{"compound": "Cs2AuH", "space_group": "#166", "method": "PET-MAD-S 1.6 (machine-learned potential)", "elastic constant C44 [GPa]": 9.67, "Poisson's ratio (Voigt–Reuss–Hill average)": 0.210, "longitudinal sound velocity v_l (polycrystalline) [km/s]": 1.934, "aggregate shear-wave velocity V_S [km/s]": 1.172, "Debye temperature (elastic) [K]": 113.3}
{"compound": "InAlNSb", "space_group": "#156", "method": "PET-OMat-S (machine-learned potential)", "elastic constant C44 [GPa]": 17.28, "Poisson's ratio (Voigt–Reuss–Hill average)": 0.367, "longitudinal sound velocity v_l (polycrystalline) [km/s]": 4.156, "aggregate shear-wave velocity V_S [km/s]": 1.903, "Debye temperature (elastic) [K]": 227.2}
{"compound": "CsCdSb", "space_group": "#194", "method": "PBEsol", "elastic constant C44 [GPa]": 10.27, "Poisson's ratio (Voigt–Reuss–Hill average)": 0.241, "longitudinal sound velocity v_l (polycrystalline) [km/s]": 2.846, "aggregate shear-wave velocity V_S [km/s]": 1.662, "Debye temperature (elastic) [K]": 161.6}
{"compound": "Sc2GaC", "space_group": "#160", "method": "PET-MAD-S 1.6 (machine-learned potential)", "elastic constant C44 [GPa]": 33.41, "Poisson's ratio (Voigt–Reuss–Hill average)": 0.282, "longitudinal sound velocity v_l (polycrystalline) [km/s]": 5.673, "aggregate shear-wave velocity V_S [km/s]": 3.127, "Debye temperature (elastic) [K]": 402.6}
{"compound": "ScCuAl2", "space_group": "#123", "method": "PET-OMat-S (machine-learned potential)", "elastic constant C44 [GPa]": 80.21, "Poisson's ratio (Voigt–Reuss–Hill average)": 0.261, "longitudinal sound velocity v_l (polycrystalline) [km/s]": 6.219, "aggregate shear-wave velocity V_S [km/s]": 3.537, "Debye temperature (elastic) [K]": 461.1}
{"compound": "Pb2SiGe3", "space_group": "#156", "method": "PET-OMat-S (machine-learned potential)", "elastic constant C44 [GPa]": 21.49, "Poisson's ratio (Voigt–Reuss–Hill average)": 0.281, "longitudinal sound velocity v_l (polycrystalline) [km/s]": 3.428, "aggregate shear-wave velocity V_S [km/s]": 1.892, "Debye temperature (elastic) [K]": 203.3}
{"compound": "Zr2TiSn", "space_group": "#123", "method": "SevenNet-l3i5 (machine-learned potential)", "elastic constant C44 [GPa]": 38.08, "Poisson's ratio (Voigt–Reuss–Hill average)": 0.389}
{"compound": "SrAgZnGe2", "space_group": "I-4m2", "method": "PET-OMat-S (machine-learned potential)", "elastic constant C44 [GPa]": 30.20, "Poisson's ratio (Voigt–Reuss–Hill average)": 0.277, "longitudinal sound velocity v_l (polycrystalline) [km/s]": 3.888, "aggregate shear-wave velocity V_S [km/s]": 2.158, "Debye temperature (elastic) [K]": 257.3}